Simulation summary

1T-NbS2 [P-3m1], niobium-site platinum (Pt_Nb), 1/9 substitution by rev-vdW-DF2 → density of states within about 0.4 eV of the Fermi level 0.492 states/eV per atom